| compound | symmetry | case | method | result |
|---|---|---|---|---|
| aluminium orthovanadate (AlVO4) | C2/m, #12 | - | r²SCAN+U | formation energy from the elements -2.8 eV/atom |
| BaPbP | P4/nmm, #129 | - | r²SCAN | formation energy from the elements -0.8 eV/atom |
| L10 MnPd | - | (2 1 2)-oriented surface | r²SCAN | work function Φ 4.2 eV |
| Fe3Pt13 | Amm2, #38 | (1 0 1)-oriented surface | r²SCAN | surface energy σ 1.7 J/m2 |
| CuRh(SO4)2 | C2/m, #12 | - | HSE06 | computed minimum direct energy gap 2.13 eV; bandgap calculated with spin–orbit coupling (SOC) 2.08 eV; density 3.76 g/cc; decomposition energy (negative if stable) 36 meV atom⁻¹ |
| dicobalt boride (Co2B) | I4/mcm, #140 | (0 0 1)-oriented surface | r²SCAN | work function Φ 5.2 eV |
| α-mercury(II) sulfide | - | Ni_i defect | the study of a defect (r²SCAN+rVV10, against HSE06's band edges) | defect formation energy at mid-gap under the most favorable growth conditions 1.31 eV; midgap interstitial formation energy E_form relative to the elemental phase 0.77 eV |
| tetragonal thallium indium telluride | I4/mcm, #140 | - | r²SCAN+rVV10 | density 7.23 g/cc; decomposition energy (negative if stable) -78 meV atom⁻¹; cohesive energy 2.96 eV/atom |
| Ca24Co5GaO36 | P-3, #147 | - | r²SCAN+U | computed band gap 0.0 eV |
| Sr2TaN3 | C2/c, #15 | - | r²SCAN+rVV10 | B_0 81 GPa |
| Mn3Sn2Ge | P6/mmm, #191 | B_i defect | r²SCAN | binding energy for single-B insertion -2.03 eV; relaxation volume of one B interstitial 11.0 Å3; change in the cell's net magnetic moment due to a single boron interstitial 0.70 μ_B |
| Na2CdCl4 | Pbam, #55 | - | r²SCAN | atomic volume 24 Å3/atom |